Calculated properties

Formula & Space group & Method & Wavelength at the reflectance minimum [nm] & R at the reflectance dip [%] \\
\hline
tetragonal Mg$_{4}$PtSn$_{3}$ & P4/mmm & r2SCAN & 410 & 58 \\